First-principles data

Al$_5$Mo (space group No. 167) by DFT (LDA) → near-Fermi-level density of states (DOS, window half-width ≈ 0.4 eV) 0.243 states/eV per atom
NbPBr (space group No. 187), -1.5% (0001) biaxial strain by PBE+D3(BJ) → unit-cell edge length a 3.213 Å, cell length c 12.67 Å, crystallographic density D$_x$ 5.974 g/cm3, mean distance to the closest neighbouring atom 2.578 Å, minimum first-shell coordination distance d$_{min}$ of P 2.514 Å, maximum first-shell P–neighbour separation r$_{max}$ 2.514 Å
NaReO4 (space group I41/amd) by PBE0 → theoretical lowest direct bandgap 6.244 eV
In2GaAlO6 (space group R3) by SevenNet-l3i5 (machine-learned potential) → bulk elastic modulus 180 GPa